Computed values

Task: estimate the r2SCAN result for CaScIn6 [P4/mmm].
Answer: net magnetization 0.00 μB/atom

Task: estimate the r2SCAN, against HSE06's band edges result for interstitial F (F_i) in Sc3RhO6 [R-3].
Answer: defect acceptor level above the valence band edge 0.81 eV and min(E_T − E_V, E_C − E_T) for the deepest defect level 0.81 eV

Task: estimate the r2SCAN result for CaLaGe3 (131) [Cmcm].
Answer: work function Φ 3.61 eV

Task: estimate the r2SCAN result for NaTlBaO3 (10-1) [Cc].
Answer: surface energy γ 0.57 J/m²

Q: What does r2SCAN give for Cu as a dilute alloying solute in YZrN2 [R-3m]?
A: The enthalpy of dissolution per Cu atom is 1.66 eV, the Cu solution enthalpy at saturation is 1.66 eV, the ΔV per Cu atom is -3.2 Å^3 and the change in heat of solution ΔH_sol on going from the elemental reference to saturation is 0.00 eV.

Task: estimate the the study of adsorption in HSE06 (starting from r2SCAN's structures) result for Pt2Ga (610) [Pmma].
Answer: HSE06 adsorption energy of CO -1.80 eV

Q: What does r2SCAN give for LaNi2Al3 [Cmcm]?
A: The specific surface energy of the easiest face in its most favourable termination is 1.09 J/m².

Q: What does r2SCAN+rVV10 give for RhHg7As16 [P1]?
A: The net magnetization is 0.00 μB/atom.